DFT results

According to an optimally tuned hybrid (PBE-based), Hg2InSe3I (P21) has an optimally tuned αSR of 38.4 % and a Wannier function spread (tuning orbital) of 2.41 Å².
According to an optimally tuned hybrid (PBE-based), MgSe4SiTl2 (Cm, monoclinic) has an optimally tuned αSR of 31.6 % and a Wannier function spread (tuning orbital) of 5.46 Å².
At the an optimally tuned hybrid (PBE-based) level, chalcopyrite zinc germanium dinitride shows an optimally tuned αSR of 21.2 % and a Wannier function spread (tuning orbital) of 1.49 Å².
According to an optimally tuned hybrid (PBE-based), Tl2ReNCl4 (P4mm) has an optimally tuned αSR of 19.8 % and a Wannier function spread (tuning orbital) of 3.90 Å².
At the an optimally tuned hybrid (PBE-based) level, K2MoSe4 (P2_1/m, monoclinic) shows an optimally tuned αSR of 22.6 % and a Wannier function spread (tuning orbital) of 2.72 Å².
At the an optimally tuned hybrid (PBE-based) level, AlGeSe (R-3m, rhombohedral) shows an optimally tuned αSR of 35.4 % and a Wannier function spread (tuning orbital) of 2.37 Å².
According to an optimally tuned hybrid (PBE-based), NNaSn (P6_3mc, hexagonal) has an optimally tuned αSR of 13.3 % and a Wannier function spread (tuning orbital) of 3.24 Å².
At the an optimally tuned hybrid (PBE-based) level, Ga3NbO14Ra3Si2 (P321, trigonal) shows an optimally tuned αSR of 24.9 % and a Wannier function spread (tuning orbital) of 1.13 Å².
At the an optimally tuned hybrid (PBE-based) level, Cs2AgGaCl6 (Fm-3m) shows an optimally tuned αSR of 40.7 % and a Wannier function spread (tuning orbital) of 1.68 Å².
According to an optimally tuned hybrid (PBE-based), BaS2Tl2 (R-3m, rhombohedral) has an optimally tuned αSR of 23.2 % and a Wannier function spread (tuning orbital) of 4.93 Å².
According to an optimally tuned hybrid (PBE-based), P2SrZn2 (P-3m1, trigonal) has an optimally tuned αSR of 20.5 % and a Wannier function spread (tuning orbital) of 3.82 Å².
According to an optimally tuned hybrid (PBE-based), defect chalcopyrite mercury selenogallate (I-4, tetragonal) has an optimally tuned αSR of 28.5 % and a Wannier function spread (tuning orbital) of 2.67 Å².
According to an optimally tuned hybrid (PBE-based), As2HgO6 (P6_3/mcm, hexagonal) has an optimally tuned αSR of 25.4 % and a Wannier function spread (tuning orbital) of 0.91 Å².
At the an optimally tuned hybrid (PBE-based) level, As2BeK2Zn (Pmmn, orthorhombic) shows an optimally tuned αSR of 30.4 % and a Wannier function spread (tuning orbital) of 3.63 Å².
According to an optimally tuned hybrid (PBE-based), β-mercury(II) chromate has an optimally tuned αSR of 15.9 % and a Wannier function spread (tuning orbital) of 1.04 Å².
According to an optimally tuned hybrid (PBE-based), AlO6SbSr2 (I4/mmm, tetragonal) has an optimally tuned αSR of 31.6 % and a Wannier function spread (tuning orbital) of 1.15 Å².
According to an optimally tuned hybrid (PBE-based), LuAsO4 (I41/a) has an optimally tuned αSR of 29.2 % and a Wannier function spread (tuning orbital) of 0.90 Å².
According to an optimally tuned hybrid (PBE-based), Ge2HgS8Zn3 (C2, monoclinic) has an optimally tuned αSR of 30.2 % and a Wannier function spread (tuning orbital) of 1.94 Å².
At the an optimally tuned hybrid (PBE-based) level, LuGaGeO5 (Pbam) shows an optimally tuned αSR of 27.4 % and a Wannier function spread (tuning orbital) of 1.10 Å².
According to an optimally tuned hybrid (PBE-based), K3O14Ta3V2 (P31m, trigonal) has an optimally tuned αSR of 24.7 % and a Wannier function spread (tuning orbital) of 1.13 Å².
According to an optimally tuned hybrid (PBE-based), I6NaRb2Sc (Fm-3m, cubic) has an optimally tuned αSR of 48.8 % and a Wannier function spread (tuning orbital) of 2.42 Å².
At the an optimally tuned hybrid (PBE-based) level, F4O2ScTa (Amm2, orthorhombic) shows an optimally tuned αSR of 26.2 % and a Wannier function spread (tuning orbital) of 1.02 Å².
According to an optimally tuned hybrid (PBE-based), F4NaTl (I4_1/amd, tetragonal) has an optimally tuned αSR of 35.4 % and a Wannier function spread (tuning orbital) of 2.04 Å².
At the an optimally tuned hybrid (PBE-based) level, CdO6Si2Zn (C2/c, monoclinic) shows an optimally tuned αSR of 32.1 % and a Wannier function spread (tuning orbital) of 0.85 Å².
At the an optimally tuned hybrid (PBE-based) level, rhombohedral zinc thioindate (R3m, rhombohedral) shows an optimally tuned αSR of 32.5 % and a Wannier function spread (tuning orbital) of 2.28 Å².
According to an optimally tuned hybrid (PBE-based), KAgI2 (potassium diiodoargentate(I)) (Cmc2_1, orthorhombic) has an optimally tuned αSR of 47.8 % and a Wannier function spread (tuning orbital) of 2.35 Å².
According to an optimally tuned hybrid (PBE-based), Ge2TeI2 (P-3m1) has an optimally tuned αSR of 20.7 % and a Wannier function spread (tuning orbital) of 5.71 Å².
At the an optimally tuned hybrid (PBE-based) level, O4SnTi (Cmm2, orthorhombic) shows an optimally tuned αSR of 21.6 % and a Wannier function spread (tuning orbital) of 1.02 Å².
At the an optimally tuned hybrid (PBE-based) level, Ga4O7Sr (C2/c, monoclinic) shows an optimally tuned αSR of 28.0 % and a Wannier function spread (tuning orbital) of 1.02 Å².
According to an optimally tuned hybrid (PBE-based), PbS2Sr (P4/mmm, tetragonal) has an optimally tuned αSR of 29.3 % and a Wannier function spread (tuning orbital) of 3.83 Å².
According to an optimally tuned hybrid (PBE-based), Rb4BaAs2Se (I4/mcm) has an optimally tuned αSR of 27.5 % and a Wannier function spread (tuning orbital) of 3.68 Å².
At the an optimally tuned hybrid (PBE-based) level, AlAs4CuGe2 (I-4, tetragonal) shows an optimally tuned αSR of 22.3 % and a Wannier function spread (tuning orbital) of 1.00 Å².